With DFT-r2SCAN, we obtain for orthorhombic Sc$_{4}$NS$_{2}$ [Cmmm] an unscreened Drude plasma energy of 3.02 eV, a minimum principal-axis bare plasma energy ħω_p,min of 1.94 eV, a first (lowest) plasmon energy of 12.84 eV, a quasi-static Q$_{LSPR}$ (−ε$_{1}$/ε$_{2}$) at 633 nm of 0.16, a solar absorptance of an opaque sample of 49 % and a light transmittance τ$_{v}$ of a 10 nm layer of 44 %. Calculations on monoclinic SnPb$_{2}$CaCl$_{8}$ [P2/m] with r2SCAN+rVV10 yield a calculated E$_{g}$^dir of 3.52 eV and a calculated electronic band gap E$_{g}$ with SOC included of 2.64 eV. With DFT-r2SCAN, we obtain for monoclinic CeNa$_{3}$Sb$_{2}$S$_{6}$ [C2/m] a zz component of the Sb electric-field-gradient tensor in its principal axis system of -0.35 ×10²¹ V/m², an antimony electric field gradient (EFG) asymmetry parameter of 0.34, a Sb quadrupolar coupling magnitude of 4.59 MHz and a position of the highest-frequency peak in the antimony NQR spectrum of 1.35 MHz. With r2SCAN+U, we obtain for orthorhombic Ni$_{2}$ZnTeO$_{6}$ [Pnnm] a net spin moment of 0.00 Bohr magnetons per atom. With DFT-r2SCAN, we obtain for Cs2AgZnF6 [I4/mmm] a V/N of 16.4 Å³/atom. Experimentally, KSb4F13 (I-4) has a density of 4.32 g/cm³ (measured density). With DFT-r2SCAN, we obtain for KSb4F13 [I-4] a shear modulus of elasticity of 11.3 GPa, a Young's modulus of 29.1 GPa, a Poisson's ratio of 0.28, a crystal density of 4.42 g/cm³, a K of 22.1 GPa and a universal anisotropy index (5G_V/G$_{R}$ + K$_{V}$/K$_{R}$ − 6) of 0.36. With DFT-r2SCAN, we obtain for monoclinic Ir$_{2}$O$_{2}$F$_{3}$ [C2/c] an elastic tensor component C$_{11}$ of 278 GPa, an elastic tensor component C$_{12}$ of 109 GPa, an elastic tensor component C$_{13}$ of 78.8 GPa, an elastic tensor component C$_{22}$ of 199 GPa, an elastic tensor component C$_{23}$ of 130 GPa and an elastic tensor component C$_{33}$ of 191 GPa. With DFT-r2SCAN, we obtain for PdPtBi [C2/m] a Bi quadrupolar coupling magnitude of 85.6 MHz and a position of the highest-frequency peak in the bismuth NQR spectrum of 13.6 MHz. With DFT-r2SCAN, we obtain for orthorhombic Rh$_{2}$As [Pnma] an unscreened plasma frequency of 2.57 eV, an rms Fermi velocity ⟨v_F²⟩^(1/2) of 2.34 ×10⁵ m/s, a bulk resistivity × electron mean free path of 18.5 ×10⁻¹⁶ Ω m², a lowest plasma frequency ω$_{p}$ of 2.33 eV, a highest plasma frequency ω$_{p}$ in any direction of 2.72 eV and a ρλ product along the best axis of 16.6 ×10⁻¹⁶ Ω m². Calculations on CsI2 [C2/m] with DFT-HSE06 yield a calculated bandgap energy of 1.99 eV. Calculations on rhombohedral SnNp$_{3}$K$_{2}$S$_{8}$ [R3m] with r2SCAN+rVV10 yield an effective mass of conduction electrons within the a–b plane of 24 m₀ and an electron effective mass along c of 26 m₀. With DFT-r2SCAN, we obtain for orthorhombic Y$_{2}$Mo$_{3}$O$_{12}$ (yttrium molybdate) [Pba2] a n(Y 4d) per atom summed over filled states of 1.1, an occupied Y 4d band centre relative to the VBM of -2.78 eV, a n(Mo 4d) per atom summed over filled states of 3.4, an occupied Mo 4d band centre relative to the VBM of -3.60 eV, a n(O 2p) per atom summed over filled states of 4.8 and an occupied O 2p band centre relative to the VBM of -1.90 eV. Calculations on Ba4In2Te2Se5 [P4/mbm] with r2SCAN+rVV10 shifted to the HSE06 gap yield a calculated absorption onset relative to the band gap of 0.29 eV, an absorption threshold for vertical transitions at α = 10 μm⁻¹ of 3.20 eV, an optical absorption coefficient for vertical transitions at a wavelength of 589 nm of 0.00 per μm and a theoretical maximum power conversion efficiency of a 0.5 μm thick solar cell from direct absorption of 5.4 %. With DFT-HSE06, we obtain for monoclinic InBiBr$_{6}$ [C2] a calculated E$_{g}$^dir of 3.81 eV, a calculated electronic band gap E$_{g}$ with SOC included of 2.89 eV and a calculated smallest same-k valence-to-conduction gap with SOC of 3.16 eV. Calculations on orthorhombic Cu$_{2}$Rh$_{2}$LaB [Cmm2] with DFT-r2SCAN yield a La 5d partial density of states at the Fermi level per eV per La atom of 0.58, a La 4f partial density of states at the Fermi level per eV per La atom of 0.059, a Rh 4d partial density of states at the Fermi level per eV per Rh atom of 0.38, a Cu 3d partial density of states at the Fermi level per eV per Cu atom of 0.11 and a B 2p partial density of states at the Fermi level per eV per B atom of 0.25. In experiments on MoSe2 (P63/mmc), the electron mass is 0.8 m_e (monolayer). With r2SCAN+rVV10, we obtain for 3R-molybdenum diselenide an average electron effective mass of 0.67 m₀. With DFT-r2SCAN, we obtain for tetragonal Mg$_{2}$YLa [P4/mmm] a volume-normalised absorption cross-section of a small spherical particle in water over 400–700 nm of 19 μm²/μm³ and a volume-normalised absorption cross-section of a small spherical particle in water over 700–1350 nm of 4.9 μm²/μm³. Calculations on rhombohedral TaPa$_{3}$Na$_{4}$N$_{8}$ [R$\bar{3}$m] with r2SCAN shifted to the HSE06 gap + spin-orbit coupling yield an index of refraction at 589 nm for light polarized perpendicular to the c-axis of 2.79 and a real part of the refractive index for E ∥ c at 589 nm of 2.23. Calculations on AuZn15 [P-6m2] with DFT-r2SCAN yield an average Bader charge of Au of -0.89 e and an average Bader charge of Zn of 0.06 e. With DFT-r2SCAN, we obtain for orthorhombic Ga$_{3}$NiTi$_{4}$ [Pmm2] a net magnetization of 0.11 T and a Fermi-level spin polarization of 17 %. With DFT-r2SCAN, we obtain for orthorhombic Cu$_{2}$CaP$_{4}$ [Fddd] a calculated bandgap energy of 0.00 eV. Calculations on monoclinic C$_{2}$H$_{14}$B$_{2}$N$_{2}$ [P2$_{1}$/c] with r2SCAN+rVV10 yield a n(N 2p) per atom summed over filled states of 4.0 and an occupied N 2p band centre relative to the VBM of -5.23 eV. With r2SCAN+rVV10, we obtain for hexagonal PtSrSb [P6$_{3}$/mmc] a V/N of 26.7 Å³/atom. Calculations on Ba4Sr2Y3Sb3O18 [P1] with DFT-r2SCAN yield a ΔE$_{f}$ of -2.94 eV/atom. Calculations on cubic Laves phase Fe$_{2}$Hf with DFT-r2SCAN yield an imaginary part of the interband dielectric function at 3 eV of 14 and an imaginary part of the interband dielectric function at 5 eV of 7.8. Calculations on cubic ZnTi$_{3}$ [Pm$\bar{3}$m] with DFT-r2SCAN yield an imaginary part of the interband dielectric function at 3 eV of 17 and an imaginary part of the interband dielectric function at 5 eV of 6.7. With DFT-r2SCAN, we obtain for tetragonal Ru$_{4}$Y$_{2}$Ge$_{3}$P [P4mm] a density of states at the Fermi level of 0.43 per eV per atom. Calculations on LaMoO4 [I41/a] with r2SCAN+U yield a fully spin-polarised energy range at the top of the valence band of 2.55 eV and an energy separation between the spin-up and spin-down conduction band minima of 0.45 eV. With DFT-r2SCAN, we obtain for hexagonal RuSc$_{6}$Sb$_{2}$ [P$\bar{6}$2m] a net magnetization of 0.034 T and a Fermi-level spin polarization of 25 %. Calculations on orthorhombic SnHgK$_{2}$Te$_{2}$Se$_{2}$ [Fmm2] with r2SCAN+rVV10 shifted to the HSE06 gap yield a refractive index at 589 nm for light polarized along a of 3.17, a refractive index n along [010] at λ = 589 nm of 2.69 and a real part of the refractive index for E ∥ c at 589 nm of 3.49. Calculations on Fr2LiEuI6 [Fm-3m] with r2SCAN+rVV10 yield a V/N of 43.1 Å³/atom. Calculations on Ir-193 Mossbauer data on trigonal IrGd$_{2}$Ba$_{3}$O$_{9}$ [P$\bar{3}$m1] with DFT-r2SCAN yield an isomeric shift of iridium referred to Ir metal of 0.94 mm/s.